Calculated properties

According to r2SCAN with spin–orbit coupling, C6H9ClN4O5 in P-1 has a valence spin splitting of 0.00 meV, a valence spin splitting coefficient α of 0.00 eV Å, a conduction spin splitting of 0.00 meV and a conduction spin splitting coefficient α of 0.00 eV Å.

According to r2SCAN with spin–orbit coupling, norsethite BaC2MgO6 in R-3m has a valence spin splitting of 0.00 meV, a valence spin splitting coefficient α of 0.00 eV Å, a conduction spin splitting of 0.00 meV and a conduction spin splitting coefficient α of 0.00 eV Å.

According to r2SCAN with spin–orbit coupling, SrMg2ZnF8 in Cmmm has a valence spin splitting of 0.00 meV, a valence spin splitting coefficient α of 0.00 eV Å, a conduction spin splitting of 0.00 meV and a conduction spin splitting coefficient α of 0.00 eV Å.

According to r2SCAN with spin–orbit coupling, CaRb2Se4Zr in P2/m has a valence spin splitting of 0.00 meV, a valence spin splitting coefficient α of 0.00 eV Å, a conduction spin splitting of 0.00 meV and a conduction spin splitting coefficient α of 0.00 eV Å.

According to r2SCAN with spin–orbit coupling, AuBaSbSr in F-43m has a valence spin splitting of 6 meV, a valence spin splitting coefficient α of 0.46 eV Å and a conduction spin splitting of 1 meV.

According to r2SCAN with spin–orbit coupling, K2CdO2 in Pbcn has a valence spin splitting of 0.00 meV, a valence spin splitting coefficient α of 0.00 eV Å, a conduction spin splitting of 0.00 meV and a conduction spin splitting coefficient α of 0.00 eV Å.

At the r2SCAN with spin–orbit coupling level, Ca2AuN in R-3m shows a valence spin splitting of 0.00 meV, a valence spin splitting coefficient α of 0.00 eV Å, a conduction spin splitting of 0.00 meV and a conduction spin splitting coefficient α of 0.00 eV Å.

According to r2SCAN with spin–orbit coupling, HPbSe in P21/c has a valence spin splitting of 0.00 meV, a valence spin splitting coefficient α of 0.00 eV Å, a conduction spin splitting of 0.00 meV and a conduction spin splitting coefficient α of 0.00 eV Å.